[hybrid DFT (HSE06)] K4Rb4Se3S [Pm]: average bond length from S to its 9 closest atoms = 3.427 angstrom, average bond length from Se to its 9 closest atoms = 3.481 angstrom